{"formula": "Eu1 Mg1 O6 Si2", "sg": "C2/c, No. 15", "xc": "DFT-r2SCAN", "mean electron mass [m_e]": 0.43}
{"formula": "Ce1 K1 S4 U1", "sg": "Imma, No. 74", "xc": "r²SCAN+rVV10", "mean electron mass [m_e]": 4.30}
{"formula": "In2 O7 Si2", "sg": "Fd-3m, No. 227", "xc": "DFT-r2SCAN", "mean electron mass [m_e]": 0.31}
{"formula": "alpha-quartz BeF2", "sg": "P3121, No. 152", "xc": "DFT-r2SCAN", "mean electron mass [m_e]": 0.65}
{"formula": "C14H12O4S", "sg": "Cc, No. 9", "xc": "r²SCAN+rVV10", "mean electron mass [m_e]": 10.00}
{"formula": "Br8 Ce3 Cs2", "sg": "P-1, No. 2", "xc": "r²SCAN+U", "mean electron mass [m_e]": 4.00}
{"formula": "Br6 Sn1 Tl2", "sg": "I4/m, No. 87", "xc": "r²SCAN+rVV10", "mean electron mass [m_e]": 0.49}
{"formula": "Ag2 Ge1 O3", "sg": "P212121, No. 19", "xc": "DFT-r2SCAN", "mean electron mass [m_e]": 0.51}
{"formula": "wurtzite CdS", "xc": "r²SCAN+rVV10", "mean electron mass [m_e]": 0.17, "measured": "electron mass 0.205 m_e (wurtzite, single crystal, exciton magneto-absorption)"}
{"formula": "Hg4NiF10", "sg": "C2/m", "xc": "r²SCAN+U", "mean electron mass [m_e]": 0.44}
{"formula": "Bi1 Ca3 Te1", "sg": "Cmce, No. 64", "xc": "r²SCAN+rVV10", "mean electron mass [m_e]": 0.68}
{"formula": "Ca2 O9 Rb2 Si3", "sg": "Pc, No. 7", "xc": "DFT-r2SCAN", "mean electron mass [m_e]": 0.51}
{"formula": "Cu1 Gd1 O3", "sg": "R-3c, No. 167", "xc": "DFT-r2SCAN", "mean electron mass [m_e]": 1.50}
{"formula": "Pd4 Sb4 Ti1 Zr2", "sg": "I-42m, No. 121", "xc": "DFT-r2SCAN", "mean electron mass [m_e]": 0.86}
{"formula": "C16H28N2O10PtS4", "sg": "P-1", "xc": "r²SCAN+rVV10", "mean electron mass [m_e]": 1.60}
{"formula": "NH4Sn(HPO4)F", "sg": "Pnma", "xc": "r²SCAN+rVV10", "mean electron mass [m_e]": 0.68}
{"formula": "Cs1 In3", "sg": "I-4m2, No. 119", "xc": "DFT-r2SCAN", "mean electron mass [m_e]": 0.15}
{"formula": "LiTl3Te2S6", "sg": "C2/m", "xc": "DFT-r2SCAN", "mean electron mass [m_e]": 0.17}
{"formula": "Au1 S3 Sb1", "sg": "P21/c, No. 14", "xc": "r²SCAN+rVV10", "mean electron mass [m_e]": 0.41}
{"formula": "Lu4 O12 Zr3", "sg": "P-1, No. 2", "xc": "DFT-r2SCAN", "mean electron mass [m_e]": 8.70}
{"formula": "Ruddlesden-Popper Ca2MnO4", "sg": "I41/acd, No. 142", "xc": "r²SCAN+U", "mean electron mass [m_e]": 0.46}
{"formula": "Rb4HgF7", "sg": "C2/m", "xc": "DFT-r2SCAN", "mean electron mass [m_e]": 47.00}
{"formula": "InSbSe", "sg": "Pm", "xc": "r²SCAN+rVV10", "mean electron mass [m_e]": 0.36}
{"formula": "Cd1 Hg1 Se2", "sg": "Cm, No. 8", "xc": "r²SCAN+rVV10", "mean electron mass [m_e]": 0.03}
{"formula": "H6 Ir1 La1", "sg": "R-3m, No. 166", "xc": "DFT-r2SCAN", "mean electron mass [m_e]": 0.73}
{"formula": "Bi1 Fe1 O4", "sg": "I41md, No. 109", "xc": "r²SCAN+U", "mean electron mass [m_e]": 0.24}
{"formula": "C4H4ClCuN2S", "sg": "P-1, No. 2", "xc": "r²SCAN+rVV10", "mean electron mass [m_e]": 6.00}
{"formula": "Br5 Cd1 Cs2 Li1", "sg": "Cmc21, No. 36", "xc": "r²SCAN+rVV10", "mean electron mass [m_e]": 0.48}
{"formula": "Cs2H2F", "sg": "C2/m", "xc": "r²SCAN+rVV10", "mean electron mass [m_e]": 0.60}
{"formula": "Cr3 Li4 Mn1 O16 P4", "sg": "Pm, No. 6", "xc": "r²SCAN+U", "mean electron mass [m_e]": 2.80}
{"formula": "Mo1 O6 Sr2 Zn1", "sg": "Fm-3m, No. 225", "xc": "DFT-r2SCAN", "mean electron mass [m_e]": 1.80}
{"formula": "Cd1 Np3 O12 Rb4", "sg": "Im-3m, No. 229", "xc": "DFT-r2SCAN", "mean electron mass [m_e]": 2.80}